First-principles data

Formula  Space group  Functional  Result
CuS2  Pnnm  DFT-r2SCAN  plasma energy (a) 5.6 eV; plasma energy (b) 4.4 eV; plasma energy (c) 4.8 eV
CaHg2  P6/mmm  DFT-r2SCAN  plasma energy 5.2 eV; root mean square Fermi speed 0.80 ×10⁶ m/s; states of both spins at Fermi level 0.42 per eV per atom; electron phonon coupling lambda 0.48; transport electron phonon coupling 0.64; phonon energy below which half of the transport coupling lies 4.7 meV
Co2AlSi2  P-3m1  DFT-r2SCAN  plasma energy 4.5 eV; root mean square Fermi speed 0.58 ×10⁶ m/s; states of both spins at Fermi level 0.28 per eV per atom; electron phonon coupling lambda 0.16; transport electron phonon coupling 0.17; phonon energy below which half of the transport coupling lies 32 meV
CrB-type ZrAl  Cmcm  DFT-r2SCAN  plasma energy (a) 6.0 eV; plasma energy (b) 3.3 eV; plasma energy (c) 3.5 eV